First-principles data

orthorhombic Be2Ni3Zr (110) surface (#65), non-spin-polarized by LDA => E_surf 2.58 J/m²
Fd-3m TiW(100) [bcc (100)] on Fm-3m CoSi2(111) by r2SCAN+rVV10 => separation work 4.37 J/m², closest atomic contact across the interface 2.48 Å, work function difference (TiW minus CoSi2) -1.42 eV
P42/mnm MgF2(100) on Fm-3m NaH(100) by r2SCAN+rVV10 => separation work 0.303 J/m², closest atomic contact across the interface 1.91 Å, interface dipole potential step ΔV 0.935 eV
cubic TaN(100) deposited on tetragonal HfO2(101), lattice match 2 by r2SCAN+rVV10 (remark: this method failed a lab check: work of separation) => separation work 2.23 J/m²
orthorhombic TiSi(001) on cubic SrS(100), lattice match 2 by r2SCAN+rVV10 with HSE06 band edges (remark: this method failed a lab check: a barrier's change between two metals on one substrate) => electron Schottky barrier 0.964 eV, hole Schottky barrier 2.45 eV
rock-salt MgO(100) on L-Mg2NF(001) by r2SCAN+rVV10 with HSE06 band edges => valence-band edge of MgO above that of Mg2NF -1.46 eV, conduction-band edge of MgO above that of Mg2NF 1.56 eV
hexagonal WC(10-10) deposited on hexagonal AlN(10-10) by r2SCAN+rVV10 (remark: this method failed a lab check: work of separation) => separation work 2.11 J/m²
P63/mmc BN(0001) on F-43m SiGe(110) by r2SCAN+rVV10 with HSE06 band edges => valence-band edge of BN above that of SiGe -2.23 eV, conduction-band edge of BN above that of SiGe 2.28 eV